Relaxed structures from a DFT study of Co on Ga's site at the threading screw (c-type) dislocation in GaN (P63mc)

They can include metastable forms and reference structures, such as a clean host or a free molecule. Learned potentials proposed many of the starting structures, and made any amorphous part.

The defect in the dipole's cell (CoGa335N336, net moment 2 μB), relaxed in r2SCAN:
672
Lattice="17.5781 -19.2567 2.5678 20.6375 19.2567 -2.5087 0 0 10.3674" pbc="T T T"
N 15.379 13.293 -1.382
N 16.968 10.531 -1.335
N 23.313 10.56 -1.303
N 24.89 13.33 -1.29
N 20.138 10.551 -1.24
N 18.54 13.314 -1.181
N 21.715 13.325 -1.156
N 23.282 16.095 -0.985
Ga 13.753 8.693 -0.917
Ga 26.524 8.728 -0.89
N 20.103 16.087 -0.936
Ga 15.347 11.447 -0.795
Ga 15.35 5.945 -0.661
Ga 24.939 5.974 -0.683
Ga 16.945 8.699 -0.683
Ga 23.335 8.722 -0.669
Ga 24.923 11.477 -0.732
Ga 20.14 8.714 -0.598
Ga 18.534 11.459 -0.614
Ga 21.73 11.469 -0.595
Ga 16.927 14.209 -0.562
Ga 18.55 5.959 -0.512
Ga 21.745 5.971 -0.518
Ga 20.119 14.214 -0.452
Ga 23.315 14.223 -0.506
Ga 23.354 3.23 -0.356
Ga 16.964 3.209 -0.332
Ga 20.162 3.218 -0.286
N 4.241 3.238 -0.247
Ga 18.504 16.958 -0.226
Ga 21.692 16.966 -0.217
Ga 12.2 0.461 0.017
Ga 15.394 0.466 -0.013
Ga 18.588 0.468 -0.003
Ga 21.781 0.477 -0.001
N 32.809 3.237 0.022
N 7.491 3.226 0.06
N 9.261 0.387 0.234
Ga 2.624 2.287 0.237
Ga 23.404 -2.266 0.369
Ga 5.822 2.285 0.355
Ga 34.444 2.27 0.406
N 28.272 -3.187 0.486
Ga 13.829 -2.281 0.479
N 9.052 5.945 0.501
N 31.231 5.979 0.48
Ga 26.602 -2.251 0.607
N 29.58 3.246 0.648
Ga 31.252 2.304 0.704
N 10.621 8.698 0.695
N 29.656 8.738 0.735
Ga 24.991 -5.017 0.774
N 8.945 -3.142 0.775
N 10.739 3.21 0.806
N 7.426 -5.922 0.919
Ga 12.244 -5.019 0.906
Ga 10.633 -2.241 0.936
Ga 9.049 2.383 0.871
Ga 7.392 5.029 0.873
Ga 32.873 5.035 0.86
N 28.064 5.977 0.927
N 12.224 5.94 0.97
N 13.795 8.692 1.039
Ga 10.65 -7.765 1.141
Ga 26.57 -7.787 1.078
Ga 8.986 7.775 1.148
N 26.485 8.736 1.066
Ga 28.159 -5.007 1.186
N 31.393 -3.19 1.16
N 15.392 11.438 1.159
N 24.896 11.499 1.224
N 5.807 -3.161 1.317
N 26.515 3.168 1.325
Ga 29.711 5.043 1.321
N 15.377 5.917 1.296
N 24.913 5.952 1.272
N 16.968 8.685 1.272
N 23.317 8.72 1.285
N 18.552 11.465 1.34
Ga 29.74 -7.797 1.446
Ga 9.06 -4.981 1.362
N 13.805 3.134 1.435
Ga 10.584 5.021 1.389
N 18.56 5.93 1.443
N 21.74 5.944 1.437
N 20.142 8.706 1.356
N 21.724 11.481 1.359
N 16.97 14.228 1.393
N 23.302 14.254 1.449
Ga 7.476 -7.767 1.497
N 34.509 -3.168 1.536
Ga 29.773 -2.173 1.503
Ga 12.165 7.782 1.536
Ga 28.114 7.811 1.544
N 20.131 14.238 1.502
N 28.324 0.355 1.649
N 16.981 3.162 1.625
N 23.35 3.178 1.6
Ga 13.757 10.531 1.649
Ga 31.325 -5.046 1.696
N 7.158 -0.369 1.665
N 20.167 3.175 1.67
Ga 26.52 10.57 1.715
N 18.534 16.996 1.729
N 21.702 17.003 1.738
Ga 5.871 -5.029 1.785
N 4.154 -0.389 1.81
Ga 28.147 2.29 1.822
Ga 26.539 5.051 1.806
Ga 15.35 7.779 1.839
Ga 24.934 7.808 1.844
Ga 15.365 13.253 1.85
Ga 7.391 -2.251 1.889
N 1.009 -0.407 1.862
N 32.864 -0.378 1.913
N 36.048 -0.407 1.937
N 15.421 0.393 1.944
N 25.009 0.404 1.918
Ga 13.755 5.025 1.865
Ga 16.95 10.524 1.896
Ga 23.332 10.559 1.926
Ga 24.923 13.321 1.938
N 12.254 0.289 1.973
N 18.602 0.416 1.953
N 21.795 0.421 1.956
Ga 18.548 7.788 1.995
Ga 21.742 7.802 1.998
Ga 20.138 10.546 1.99
Ga 18.535 13.288 2.049
N 29.559 -0.282 2.118
Ga 12.233 2.218 2.051
Ga 16.956 5.039 2.093
Ga 23.348 5.055 2.074
Ga 21.727 13.303 2.073
Ga 4.24 -2.278 2.191
Ga 32.893 -2.301 2.178
N 2.612 2.351 2.193
Ga 20.154 5.048 2.156
Ga 23.312 16.059 2.241
N 15.386 -16.029 2.319
N 18.6 -16.025 2.258
N 17.022 -2.337 2.273
N 20.217 -2.327 2.252
N 23.423 -2.327 2.327
Ga 8.803 0.344 2.309
Ga 15.387 2.286 2.312
Ga 24.958 2.305 2.26
N 5.8 2.379 2.305
Ga 20.115 16.044 2.291
N 13.839 -2.36 2.43
Ga 18.574 2.298 2.389
Ga 21.766 2.305 2.382
N 34.434 2.342 2.365
N 16.998 -13.289 2.508
N 20.208 -13.286 2.513
N 18.617 -5.07 2.479
N 21.817 -5.065 2.526
N 18.607 -10.549 2.606
N 17.012 -7.811 2.628
N 20.214 -7.807 2.613
N 15.421 -5.078 2.581
N 26.659 -2.344 2.58
Ga 2.59 0.461 2.595
Ga 5.71 0.474 2.587
N 13.791 -13.283 2.659
N 23.423 -13.293 2.692
N 15.404 -10.549 2.685
N 21.815 -10.548 2.683
N 25.016 -5.054 2.73
Ga 13.85 -0.458 2.749
Ga 17.015 -0.453 2.693
Ga 20.197 -0.446 2.69
Ga 23.392 -0.437 2.707
Ga 26.597 -0.434 2.72
Ga 34.467 0.44 2.716
Ga 31.349 0.545 2.716
Ga 37.64 0.452 2.678
N 31.226 2.432 2.676
Ga 17.004 -16.974 2.813
N 13.813 -7.811 2.794
N 23.416 -7.803 2.751
N 8.963 2.27 2.828
N 7.421 5.058 2.826
N 32.847 5.084 2.816
N 25.016 -10.555 2.915
N 12.201 -10.53 2.911
N 12.232 -5.088 2.859
N 10.678 -2.42 2.896
N 26.604 -7.804 3.034
Ga 18.622 -3.2 2.971
Ga 21.811 -3.191 3.003
Ga 4.197 3.211 2.979
Ga 15.413 -14.225 3.133
Ga 18.603 -14.222 3.064
Ga 21.79 -14.222 3.149
N 10.609 -7.766 3.098
N 28.206 -5.073 3.143
Ga 15.447 -3.208 3.063
Ga 10.717 -0.533 3.104
N 9.032 7.763 3.107
Ga 17.015 -11.47 3.239
Ga 20.201 -11.467 3.24
Ga 17.03 -5.959 3.2
Ga 20.212 -5.952 3.176
Ga 25.011 -3.17 3.173
Ga 32.874 3.207 3.249
Ga 15.431 -8.716 3.341
Ga 18.615 -8.712 3.254
Ga 21.799 -8.708 3.319
Ga 23.396 -5.944 3.303
N 9.007 -4.988 3.323
Ga 7.375 3.177 3.272
N 29.634 5.038 3.282
Ga 13.828 -11.463 3.39
Ga 23.384 -11.47 3.401
N 29.787 -7.806 3.404
Ga 13.854 -5.97 3.382
Ga 12.303 -3.237 3.362
N 10.628 4.969 3.351
Ga 24.976 -8.715 3.535
N 7.431 -7.75 3.455
N 29.944 -2.483 3.472
N 12.206 7.749 3.494
N 28.068 7.8 3.501
Ga 12.239 -8.698 3.57
Ga 26.561 -5.956 3.601
N 31.414 -5.092 3.646
N 13.79 10.526 3.605
Ga 10.651 -11.456 3.683
Ga 10.654 -5.929 3.725
N 5.839 -4.978 3.744
Ga 28.21 -3.24 3.689
Ga 8.979 5.922 3.725
Ga 31.29 5.952 3.706
N 26.485 10.568 3.671
N 7.423 -2.17 3.848
N 27.971 2.237 3.778
N 13.8 4.984 3.823
N 26.469 5.036 3.763
N 15.379 7.762 3.794
N 24.899 7.801 3.799
N 16.964 10.535 3.849
N 15.37 13.303 3.802
Ga 9.062 -8.688 3.901
Ga 28.151 -8.719 3.868
Ga 29.64 3.208 3.881
N 18.556 7.779 3.949
Ga 10.573 8.695 3.922
N 20.135 10.554 3.944
N 23.311 10.563 3.881
N 24.889 13.332 3.894
Ga 29.748 -5.976 4.038
Ga 9.076 -3.162 3.98
N 12.244 2.177 3.996
Ga 10.566 3.136 3.999
N 16.972 5.01 4.048
N 23.312 5.036 4.028
N 21.728 7.794 3.951
Ga 29.702 8.725 3.963
N 18.534 13.319 4.004
N 21.712 13.327 4.028
Ga 7.474 -5.926 4.146
N 32.975 -2.266 4.127
N 4.246 -2.232 4.147
N 20.146 5.025 4.109
Ga 29.721 -0.724 4.164
N 24.882 2.276 4.213
Ga 12.156 5.929 4.197
Ga 28.109 5.975 4.156
N 20.097 16.089 4.248
N 23.28 16.096 4.199
N 15.388 2.246 4.266
N 18.566 2.264 4.343
N 21.736 2.273 4.336
Ga 13.751 8.696 4.267
Ga 26.521 8.731 4.295
Ga 31.379 -3.309 4.417
Ga 15.342 11.454 4.389
Ga 5.889 -3.173 4.541
N 2.632 0.5 4.548
N 5.841 0.534 4.52
Ga 15.348 5.947 4.523
Ga 24.928 5.983 4.5
Ga 16.943 8.702 4.501
Ga 23.331 8.727 4.515
Ga 24.922 11.479 4.452
N 16.983 -0.49 4.648
N 20.164 -0.483 4.645
N 37.656 0.49 4.634
Ga 26.515 3.244 4.551
Ga 20.137 8.718 4.586
Ga 18.531 11.463 4.57
Ga 21.727 11.472 4.589
Ga 16.919 14.216 4.624
N 13.779 -0.507 4.706
N 23.318 -0.482 4.66
N 26.395 -0.488 4.676
N 31.291 0.417 4.678
N 34.475 0.481 4.671
Ga 13.747 3.198 4.657
Ga 18.546 5.962 4.671
Ga 21.739 5.976 4.666
Ga 20.116 14.216 4.732
Ga 23.313 14.224 4.678
N 16.997 -16.917 4.77
Ga 34.51 -3.228 4.765
Ga 23.333 3.24 4.826
N 18.603 -3.226 4.926
Ga 7.501 -0.402 4.903
Ga 27.994 0.502 4.918
N 4.243 3.238 4.937
Ga 16.959 3.211 4.852
Ga 20.151 3.223 4.898
N 18.6 -14.176 5.019
N 15.395 -3.23 5.019
N 21.806 -3.225 4.959
Ga 4.248 -0.448 5.043
Ga 18.494 16.961 4.96
Ga 21.688 16.967 4.967
N 15.4 -14.18 5.088
N 21.798 -14.168 5.103
N 20.214 -5.965 5.131
N 25.01 -3.225 5.131
Ga 1.043 -0.46 5.091
Ga 32.872 -0.503 5.114
N 10.463 -0.405 5.087
N 17.004 -11.442 5.193
N 20.207 -11.439 5.193
N 18.61 -8.704 5.208
N 17.007 -5.966 5.155
Ga 36.069 -0.475 5.168
Ga 12.198 0.462 5.202
Ga 15.389 0.467 5.171
Ga 18.574 0.469 5.18
Ga 21.745 0.48 5.184
Ga 24.881 0.509 5.153
N 7.492 3.227 5.244
N 32.809 3.213 5.207
N 13.803 -11.439 5.346
N 15.405 -8.702 5.296
N 21.815 -8.706 5.274
N 13.796 -5.959 5.338
N 23.42 -5.967 5.259
N 12.167 -3.203 5.326
N 23.41 -11.452 5.356
N 9.26 0.387 5.418
Ga 2.626 2.287 5.421
Ga 15.41 -16.059 5.544
Ga 18.595 -16.051 5.486
N 12.198 -8.697 5.527
N 25.016 -8.722 5.491
Ga 17.011 -2.283 5.502
Ga 20.198 -2.279 5.479
Ga 5.823 2.285 5.539
N 10.607 -11.457 5.64
N 26.617 -5.965 5.56
N 28.234 -3.187 5.647
Ga 23.382 -2.267 5.551
Ga 34.456 2.26 5.587
Ga 17.009 -13.302 5.736
Ga 20.191 -13.297 5.742
N 10.589 -5.93 5.685
Ga 18.613 -5.034 5.709
Ga 13.826 -2.281 5.662
N 9.052 5.946 5.685
N 31.232 5.968 5.663
Ga 18.607 -10.544 5.836
N 28.198 -8.732 5.826
Ga 20.205 -7.788 5.843
Ga 15.428 -5.036 5.811
Ga 21.8 -5.031 5.754
Ga 26.556 -2.254 5.774
Ga 31.266 2.223 5.847
N 29.594 3.201 5.834
Ga 13.832 -13.296 5.888
Ga 23.375 -13.304 5.918
Ga 15.424 -10.544 5.916
Ga 21.793 -10.545 5.912
N 9.018 -8.694 5.857
Ga 17.02 -7.79 5.859
N 10.621 8.7 5.878
N 29.657 8.734 5.919
Ga 13.833 -7.787 6.025
Ga 23.391 -7.789 5.979
N 29.786 -5.958 5.994
Ga 24.979 -5.023 5.958
N 8.944 -3.142 5.959
N 10.739 3.21 5.99
Ga 32.871 5.018 6.044
Ga 24.979 -10.557 6.142
Ga 12.238 -10.539 6.139
N 7.426 -5.921 6.103
Ga 12.243 -5.019 6.09
Ga 10.632 -2.241 6.12
Ga 9.049 2.384 6.056
Ga 7.392 5.029 6.056
N 28.07 5.964 6.111
N 12.224 5.941 6.154
N 13.794 8.695 6.223
Ga 10.649 -7.765 6.325
Ga 26.567 -7.789 6.261
Ga 8.986 7.775 6.332
N 26.488 8.732 6.25
N 15.389 11.443 6.342
Ga 28.143 -5.005 6.367
N 31.35 -3.157 6.352
N 24.897 11.498 6.408
Ga 9.06 -4.981 6.546
N 5.806 -3.161 6.501
N 26.505 3.173 6.513
Ga 29.718 5.021 6.493
N 15.376 5.918 6.48
N 24.911 5.954 6.457
N 16.967 8.687 6.455
N 20.141 8.708 6.54
N 23.317 8.721 6.47
N 18.549 11.47 6.524
N 21.723 11.482 6.543
Ga 29.737 -7.793 6.631
N 13.805 3.135 6.618
Ga 10.584 5.021 6.573
N 18.558 5.932 6.626
N 21.738 5.946 6.621
N 16.962 14.238 6.578
N 23.301 14.255 6.633
Ga 7.475 -7.766 6.681
N 34.493 -3.159 6.724
Ga 29.683 -2.2 6.731
Ga 12.165 7.783 6.719
Ga 28.117 7.804 6.727
N 20.127 14.242 6.686
N 7.157 -0.369 6.849
N 16.979 3.163 6.809
N 23.343 3.181 6.784
Ga 13.755 10.535 6.832
Ga 31.314 -5.031 6.874
N 28.177 0.365 6.896
N 20.163 3.177 6.854
Ga 26.521 10.568 6.899
N 18.523 17.001 6.914
N 21.697 17.004 6.922
Ga 5.87 -5.028 6.969
N 1.004 -0.407 7.048
N 4.153 -0.389 6.994
Ga 28.14 2.3 7.007
Ga 13.755 5.025 7.049
Ga 26.538 5.054 6.991
Ga 15.349 7.78 7.022
Ga 24.934 7.809 7.028
Ga 15.359 13.259 7.033
Ga 7.39 -2.25 7.074
N 32.814 -0.356 7.093
N 36.033 -0.405 7.127
N 15.418 0.393 7.128
N 18.596 0.417 7.137
N 21.781 0.423 7.142
N 24.971 0.413 7.116
Ga 16.948 10.527 7.079
Ga 23.331 10.56 7.11
Ga 24.922 13.321 7.121
N 12.252 0.289 7.157
Ga 12.233 2.218 7.235
Ga 18.547 7.789 7.179
Ga 21.741 7.804 7.182
Ga 20.136 10.549 7.173
Ga 18.53 13.294 7.232
N 29.414 -0.302 7.304
Ga 16.955 5.039 7.277
Ga 20.153 5.049 7.34
Ga 23.346 5.057 7.259
Ga 21.724 13.305 7.257
N 18.603 -16.024 7.441
Ga 4.238 -2.278 7.375
N 20.211 -2.327 7.436
Ga 32.868 -2.28 7.357
Ga 24.95 2.311 7.447
N 2.612 2.351 7.377
Ga 23.309 16.06 7.425
N 15.39 -16.03 7.501
N 17.019 -2.337 7.457
N 23.409 -2.325 7.51
Ga 8.802 0.344 7.494
Ga 15.387 2.287 7.496
N 34.437 2.342 7.546
N 5.8 2.379 7.489
Ga 20.108 16.048 7.475
N 13.838 -2.361 7.614
Ga 18.573 2.298 7.573
Ga 21.763 2.306 7.567
N 16.998 -13.29 7.691
N 20.208 -13.286 7.697
N 18.615 -5.071 7.664
N 21.812 -5.065 7.71
N 13.788 -13.29 7.845
N 18.607 -10.549 7.79
N 17.011 -7.812 7.812
N 20.213 -7.808 7.797
N 15.42 -5.079 7.765
N 26.625 -2.342 7.751
Ga 2.587 0.461 7.779
Ga 5.709 0.474 7.771
N 23.423 -13.293 7.876
N 15.402 -10.551 7.87
N 21.814 -10.548 7.867
N 23.414 -7.804 7.935
N 25.007 -5.055 7.915
Ga 13.849 -0.458 7.933
Ga 17.012 -0.453 7.878
Ga 20.191 -0.446 7.877
Ga 23.378 -0.435 7.896
Ga 26.571 -0.432 7.895
Ga 34.431 0.442 7.893
Ga 31.211 0.497 7.889
Ga 37.631 0.453 7.863
N 31.232 2.382 7.853
Ga 17.008 -16.975 7.996
N 13.812 -7.813 7.978
N 12.231 -5.088 8.043
N 8.963 2.27 8.012
N 7.421 5.058 8.01
N 32.844 5.07 7.998
N 25.016 -10.555 8.098
N 12.2 -10.534 8.095
N 10.678 -2.42 8.08
Ga 18.603 -14.222 8.248
N 26.602 -7.803 8.217
Ga 15.446 -3.209 8.247
Ga 18.619 -3.201 8.155
Ga 21.804 -3.192 8.187
Ga 4.197 3.211 8.163
Ga 15.414 -14.228 8.317
Ga 21.79 -14.222 8.333
N 10.608 -7.768 8.282
N 28.192 -5.059 8.326
Ga 10.716 -0.534 8.288
N 9.032 7.763 8.29
Ga 17.014 -11.471 8.423
Ga 20.2 -11.467 8.424
Ga 18.614 -8.713 8.438
Ga 17.029 -5.96 8.384
Ga 20.21 -5.953 8.36
Ga 24.996 -3.172 8.355
Ga 32.869 3.187 8.425
Ga 15.43 -8.718 8.525
Ga 21.797 -8.709 8.504
Ga 23.391 -5.946 8.487
N 9.007 -4.989 8.507
Ga 12.302 -3.238 8.546
Ga 7.375 3.178 8.456
N 10.629 4.969 8.535
N 29.645 5.037 8.453
Ga 13.826 -11.469 8.574
Ga 23.384 -11.47 8.585
N 7.431 -7.752 8.639
N 29.784 -7.8 8.588
Ga 13.853 -5.971 8.565
Ga 24.975 -8.715 8.719
N 29.881 -2.478 8.664
N 12.207 7.748 8.678
N 28.072 7.795 8.683
Ga 12.239 -8.701 8.754
Ga 26.557 -5.956 8.785
N 31.408 -5.085 8.822
N 13.793 10.522 8.788
Ga 10.651 -11.463 8.866
Ga 10.653 -5.93 8.909
N 5.839 -4.978 8.927
Ga 28.167 -3.221 8.884
N 26.486 5.021 8.948
Ga 8.98 5.922 8.909
Ga 31.295 5.953 8.888
N 26.487 10.565 8.854
N 7.422 -2.171 9.032
N 28.034 2.226 8.967
N 13.801 4.983 9.007
N 15.381 7.76 8.978
N 24.904 7.794 8.983
Ga 9.062 -8.691 9.085
Ga 28.15 -8.717 9.052
Ga 29.681 3.218 9.06
N 18.559 7.775 9.132
N 21.731 7.79 9.135
Ga 10.574 8.694 9.105
Ga 29.703 8.724 9.146
Ga 29.74 -5.967 9.217
Ga 9.075 -3.162 9.164
N 12.246 2.176 9.18
Ga 10.568 3.136 9.183
N 16.975 5.009 9.232
N 23.321 5.029 9.213
Ga 7.474 -5.927 9.33
N 4.244 -2.232 9.331
N 32.949 -2.239 9.31
N 20.151 5.022 9.294
Ga 28.118 5.971 9.34
Co 30.046 -0.79 9.415
N 24.914 2.271 9.398
Ga 12.158 5.928 9.381
N 15.392 2.246 9.45
N 18.574 2.263 9.528
N 21.752 2.27 9.521
Ga 31.355 -3.304 9.59
Ga 5.887 -3.173 9.725
N 2.627 0.5 9.732
N 5.839 0.533 9.704
Ga 26.55 3.228 9.737
N 16.992 -0.489 9.833
N 20.188 -0.481 9.832
N 37.642 0.491 9.818
Ga 13.75 3.197 9.841
Ga 34.491 -3.214 9.946
N 13.783 -0.506 9.89
N 23.38 -0.477 9.851
N 26.564 -0.464 9.858
N 34.434 0.49 9.851
N 16.997 -16.917 9.953
Ga 28.208 0.5 10.013
N 31.183 0.513 10.02
N 18.61 -3.224 10.11
N 21.821 -3.219 10.144
Ga 7.5 -0.402 10.087
N 18.6 -14.176 10.203
N 15.398 -3.229 10.203
Ga 4.245 -0.448 10.226
N 15.401 -14.182 10.273
N 21.798 -14.168 10.286
N 17.009 -5.965 10.338
N 20.218 -5.962 10.315
N 25.043 -3.209 10.319
Ga 1.034 -0.459 10.274
Ga 32.826 -0.476 10.319
Ga 36.046 -0.468 10.345
N 10.464 -0.404 10.27
Ga 24.977 0.498 10.322
N 17.005 -11.442 10.377
N 20.208 -11.438 10.377
N 18.611 -8.703 10.392
N 23.428 -5.961 10.445
N 23.411 -11.451 10.54
N 13.803 -11.443 10.529
N 15.405 -8.703 10.479
N 21.818 -8.704 10.458
N 13.798 -5.959 10.522
N 12.169 -3.202 10.51
Ga 15.409 -16.061 10.728
Ga 18.594 -16.051 10.669
N 12.199 -8.697 10.71
N 25.018 -8.721 10.675
N 26.627 -5.963 10.744
Ga 17.015 -2.283 10.685
Ga 20.208 -2.279 10.664
N 10.61 -11.457 10.823
Ga 17.009 -13.302 10.92
Ga 20.192 -13.296 10.925
N 10.59 -5.93 10.869
Ga 18.616 -5.033 10.893
Ga 21.806 -5.028 10.939
Ga 18.607 -10.544 11.02
N 9.019 -8.695 11.041
N 28.2 -8.734 11.009
Ga 17.02 -7.789 11.042
Ga 20.207 -7.786 11.027
Ga 15.429 -5.035 10.995
Ga 13.829 -13.302 11.069
Ga 23.376 -13.304 11.102
Ga 15.423 -10.545 11.099
Ga 21.794 -10.543 11.096
Ga 13.834 -7.787 11.208
Ga 23.394 -7.786 11.163
N 29.796 -5.965 11.175
Ga 24.98 -10.556 11.326
Ga 12.24 -10.539 11.322
